r2SCAN+rVV10 gives a Mo atom (in MoO2; bonded to 2 O, and to 3 O of the surface) of the adsorbed product of the step O-H* + O-MoO2Cl* → (O)2MoO2* + HCl (earlier: MoO2Cl2 binds at O-H and loses Cl as HCl) on hydroxylated monoclinic HfO₂ (1̄11) facet with 2.3 terminal OH and 2.3 μ-OH groups per nm² (adsorbed at an areal density of 0.76/nm²) (remark: the product may have lower forms) a minimum Mo–O bond length of 1.68 angstrom, a largest bond length d(Mo–O) of 1.83 angstrom, a shortest adsorbate–surface Mo–O distance of 1.81 angstrom, a maximum bond length r_max(Mo–O_surf) of 2.41 angstrom and a height along the surface normal, measured from the adsorbate-free slab's topmost heavy atom of 0.8 angstrom.

r2SCAN+rVV10 gives a surface Mo atom (bonded to 2 O and 10 Mo, and to O of the adsorbate; 1.1 Å below the adsorbate-free surface's top heavy atom) beside the adsorbed product of the step MoO2Cl2 → MoO2Cl* + Cl* on Mo(110)-(2×1) with 0.5 ML of O in threefold hollow sites (adsorbed at an areal density of 0.89/nm²) (remark: the product may have lower forms) a minimum Mo–O bond length of 2.02 angstrom, a largest bond length d(Mo–O) of 2.18 angstrom, a minimum Mo–Mo bond length of 2.58 angstrom, a longest Mo-Mo bond distance of 3.24 angstrom and a d(Mo–O_ads) of 2.27 angstrom.